Calculated properties

Formula; Space group; System; Method; Remark; Result
cleavage of the Si–O bond by aqueous HF₂⁻ in the SiF₃-OSiH₃ cluster model of SiO₂; -; second alternative to the lowest reaction path found, via an associative mechanism, 4 extra explicit waters, c(etchant) = 1 mol/L; ωB97M-V/C-PCM//B3LYP-D4; "this method missed its lab check; rough, as a constrained structure stands in for a saddle"; Gibbs free energy of activation ΔG‡ at 25 °C for the greatest climb from the reactants or any previously reached minimum 32.2 kJ mol⁻¹
Al(CH3CH(CH2)CH3)2Cp adsorbed on Al-terminated D023-ZrAl3(110); -; -; detailed balance with unit sticking on r2SCAN+rVV10//rev-vdW-DF2; "the same calculation in rev-vdW-DF2 missed its lab check on binding energies; some starts fell apart, so it may be short-lived"; "log10 k_des (s⁻¹) at 200 °C 5.1; log10 k_des (s⁻¹) at 300 °C 7.4; log10 k_des (s⁻¹) at 400 °C 9.1"
wurtzite GaN; P63mc; Be on Ga's site next to Be on Ga's site, in its lowest form at each charge; HSE06; not checked against measurements; "ΔV_rel (q = -1, EF = EV) -10.4 Å3; relaxation volume for q = -1, EF at the CBM -16.5 Å3; biaxial strain coefficient of the formation energy ((001) plane, tensile strain positive) in charge state -1, Fermi energy at the valence-band maximum 281 meV/%; lowest slope of formation energy vs. tensile strain among defect orientations, uniaxial stress along [100], charge -1, Fermi level at the valence band maximum 94 meV/%; maximum strain derivative of the defect formation energy over orientations, uniaxial tension along [100], charge state -1, Fermi level at the VBM 98 meV/%"
monoclinic ZrO2; P21/c; Cr on Zr's site, charge +1, spin 1/2, about C1 symmetry, nucleus: Cr with 6 O at 1.62 to 2.28 Å, part of the defect and with the most spin; HSE06; "transition-metal guests' couplings missed their lab check; the orbital term is left out, and may be large"; "⁵³Cr hyperfine tensor eigenvalue with the smallest absolute value 1.91 MHz; intermediate-magnitude principal value of the ⁵³Cr hyperfine tensor -3.07 MHz; ⁵³Cr hyperfine tensor eigenvalue with the largest absolute value 81.9 MHz; core-polarisation term in a_iso(⁵³Cr) 67.0 MHz"
oxidation of the SiGe model compound Si(GeH₃)F₂–H at the Si–H bond with HO₂⁻ in aqueous solution; -; multistep oxidation in 1 M etchant with 3 extra explicit solvent waters; r2SCAN-D4/SMD//B3LYP-D4; this method missed its lab check; Gibbs free energy barrier at 25 °C (largest rise from the reactants or any preceding minimum, including off-path minima) 26.6 kJ mol⁻¹
(CH3)3CNH2 adsorbed on Ru(0001) precovered with 1.9 (MeCp) per nm²; -; 1.59 nm² cell; rev-vdW-DF2; -; "net Bader charge of the adsorbate 0.07 e; adsorption-induced work function shift Δφ -0.43 eV; largest harmonic frequency of the adsorbed species 3329 cm^-1"
H-terminated Si(100)-(2×1) (one H per dimer atom); -; etch step (*Si)2(*SiH)Si• + C2F6(g) → (*Si)2(*SiH)SiF + CF3(CF2)(g) (the dangling bond taking F from C2F6), simulation box with 1.18 nm² in-plane area; transition-state theory on rev-vdW-DF2//r2SCAN+rVV10; "r2SCAN+rVV10 missed its lab check on barriers; semilocal DFT tends to lower or remove radicals' barriers"; "common logarithm of the rate in s⁻¹ per empty site for crossing the barrier from the gas at 1 Torr and 25 °C -9.7; common logarithm of the rate in s⁻¹ per empty site for crossing the barrier from the gas at 1 Torr and 250 °C -4.5; common logarithm of the rate in s⁻¹ per empty site for crossing the barrier from the gas at 1 Torr and 600 °C -1.5; log₁₀ of the surface reaction rate constant k (s⁻¹) from the adsorbed state at 25 °C -1.3; log₁₀ of the surface reaction rate constant k (s⁻¹) from the adsorbed state at 250 °C 5.1"
Zn2SnO4 (P4122) with Hf on 6.25% of the Zn sites (1.5×10²¹ cm⁻³); -; periodic array of neutral dopants, site beside 6 O, at the undoped r2SCAN lattice, site symmetry 2, no spin-orbit coupling; r2SCAN; "the same calculation in HSE06 missed its lab check; another form is close in energy, and other methods may prefer it"; "rigid-band blue shift of the absorption edge of the undoped host at the same electron density 1.912 eV; optical mass m_opt of the unperturbed host bands filled to the same electron concentration 0.591 m_0; unscreened plasma energy of the undoped host in the rigid-band approximation at the same electron concentration 2.68 eV"
baddeleyite-type HfO₂; -; Zr–Lu defect pair (Zr_Hf–Lu_Hf), charge +1, spin 1, about C1 symmetry, nucleus: Zr with 7 O at 2.07 to 2.18 Å, part of the defect, 3.69 Å from the atom with the most spin; r2SCAN on HSE06 geometries; "the isotropic part is numerically unsure by about 3 MHz; the isotropic part lacks core polarization; in a test radical the isotropic part was over 25% off the all-electron value"; isotropic component of the ⁹¹Zr hyperfine tensor 5.47 MHz
Al(C2H5)2F adsorbed on Al/Ru-terminated RuAl(110); -; -; r2SCAN+rVV10//rev-vdW-DF2; "the same calculation in rev-vdW-DF2 missed its lab check; the slab's lower magnetic state isn't used"; "E_ads (negative if bound) -2.36 eV; energy of formation from Al(s), CH₄(g), HF(g) and H₂(g) -0.54 eV"
single O₂ molecule in an interstitial position in amorphous 5:1 Ga-Zn oxide; -; void-adjacent site where it sits as triplet O₂ in charge state 0, neither O bonded to a metal; HSE06 (relaxed in HSE06); "a learned potential made the glass; not checked against measurements, and a related check on crystals missed; one site in one model"; "(0/-2) transition level below the conduction band 0.93 eV; (0/-1) acceptor level below the conduction band 0.93 eV; (-1/-2) double acceptor level below the conduction band 0.92 eV"
ZrO₂:(Al,Cl) in the polar Pca2₁ phase, 3.12% cation-site Al and 1.56% anion-site Cl; -; mechanically free, single Zr₃₁AlO₆₃Cl SQS, monodomain, long axis as 1, polarization as 3, sign of P taken from the fluorite reference; LDA; not checked against measurements; "elastic constant C11 374 GPa; elastic constant C22 384 GPa; elastic constant C33 368 GPa; elastic constant C23 129 GPa; elastic constant C13 117 GPa; elastic constant C12 153 GPa"
rutile TiO₂; P4₂/mnm; vacancy–Ga defect pair (V_O–Ga_Ti), charge 0, spin 1/2, about C1 symmetry, nucleus: Ti with 6 O at 2.00 to 2.02 Å, with the most spin; PBEsol on HSE06 geometries; "hardly checked against measurements for such a metal; the defect's images may have set the spin's place; much of the isotropic part may be the PAW potential's error; the orbital term is left out, and may be large"; ⁴⁷Ti Fermi contact term a_iso 11.7 MHz
Si₀.₅Ge₀.₅ grown pseudomorphically on Si(001); -; "Ge atom (bonded to 4 Si at 2.39 to 2.40 Å; 3.8 Å from the defect's centre; 0.7 Å into the Si0.5Ge0.5 from the interface) at a Si vacancy (charge -1; spin moment 1 μB; 3.5 Å into the Si0.5Ge0.5 from the interface) in a stack"; r2SCAN ΔSCF on HSE06 geometries; "atoms' shifts narrowly missed their lab check; one small model of the interface; the mean of any spin-split line"; Ge 2p chemical shift relative to the same atom in the absence of the defect -0.41 eV
In_2 cluster on the clean NiAl(110) surface; -; most stable structure located, not reacted with the substrate; r2SCAN+rVV10; this method missed its lab check; "binding energy per atom relative to isolated adatoms (positive = bound) 0.06 eV; detachment energy of one atom to an isolated adatom 0.12 eV; binding energy per atom relative to free atoms (positive = bound) 2.91 eV"
AlF₃; -; recoiling F atom, α-AlF₃, 2 Al neighbours, 176-atom supercell at 0 K, PKA direction ≈3° from [101̄0], 49° from the closest bond direction, impact parameter 0.3 Å with the F atom 5.0 Å ahead, single trajectory at E_PKA = 29.7 eV; r2SCAN; not checked against measurements; E_stored (relaxed defect configuration) 5.39 eV